optB88-vdW predicts that Cd_V in NiS4V2 (P-1) (on 1 of 10 sublattice sites) has a density of states within about 0.4 eV of the Fermi level of 0.720 states/eV per atom. r2SCAN gives a neutral Cd-on-Mg antisite (6-fold site) in Mg3CdSn2O8 (Imm2) (28-atom cell, from the pure elements) a formation energy of 3.91 eV. PBEsol+D3 gives a sheet of α-MgCl2 (R-3m) (2 layers) a mean electron effective mass of 0.37 m_e. rSCAN predicts that NP5W6 (P-62m) (remark: doubtful: it includes the strain energy of another functional's geometry) has a formation energy of -0.28 eV/atom.